First-principles data

| formula | functional | remark | result |
|---|---|---|---|
| a-In₂₉.₈Zn₇Al₄.₆O₅₈.₆ | r²SCAN+rVV10 | a learned potential made the glass | optical relative permittivity ε_opt 4.27; static dielectric constant 16.1 |
| amorphous arsenic-antimony-tellurium (7 at.% As, 7 at.% Sb and 86 at.% Te) | r²SCAN+rVV10 | a learned potential made the glass | mass density (ρ) 5.77 g/cc |
| iron-nickel-boron metallic glass (73 at.% Fe, 7 at.% Ni and 20 at.% B) | r²SCAN | a learned potential made the glass | mass density (ρ) 7.43 g/cc |
| Ca₄Al metallic glass | r²SCAN | a learned potential made the glass | mass density (ρ) 1.67 g/cc |
| a-IWO (In:W = 87:13) | r²SCAN+rVV10 | a learned potential made the glass | mass density (ρ) 7.02 g/cc |
| amorphous Al67Sc24Si9 oxide | r²SCAN | a learned potential made the glass | computed E_g including tail states 4.204 eV |
| a-Zr₂₁.₂Hf₁₀.₈La₁.₇O₆₆.₄ | r²SCAN+rVV10 | a learned potential made the glass | constant-volume specific heat (harmonic approximation, 500 K) 0.434 J/(g K); constant-volume specific heat (harmonic approximation, 600 K) 0.448 J/(g K) |
| amorphous germanium-arsenic-tellurium (8 at.% Ge, 39 at.% As and 53 at.% Te) | r²SCAN+rVV10 | a learned potential made the glass; its conductivities tend to be high | minimum thermal conductivity κ_min at room temperature from the Cahill model 0.25 W/m·K; Cahill–Pohl κ_min in the high-temperature limit 0.25 W/m·K; v_L 2.22 km s⁻¹; v_T 1.19 km s⁻¹ |
| amorphous germanium-tellurium-sulfur (38 at.% Ge, 24 at.% Te and 38 at.% S) | r²SCAN+rVV10 | a learned potential made the glass; this method failed its lab check; its conductivities tend to be low | harmonic (Allen-Feldman) thermal conductivity at 600 K 0.170 W/m·K |
| amorphous germanium-antimony-selenium-sulfur (41 at.% Ge, 7 at.% Sb, 28 at.% Se and 24 at.% S) | r²SCAN+rVV10 | a learned potential made the glass; this method failed its lab check; its conductivities tend to be low | harmonic (Allen-Feldman) thermal conductivity at 600 K 0.204 W/m·K |
| a-Si₁₈.₂Y₁₀.₅La₇.₆O₆₃.₆ | r²SCAN+rVV10 | a learned potential made the glass | mass density (ρ) 4.255 g/cc; elastic modulus (E) 88.941 GPa; mean number of nearest neighbours around a cation 5.440; mean bond length 2.120 angstrom; formation energy -3.441 eV atom⁻¹ |
| amorphous germanium-silicon-selenium (35 at.% Ge, 26 at.% Si and 39 at.% Se) | r²SCAN with HSE06's shift | a learned potential made the glass | n at 1550 nm 3.443 |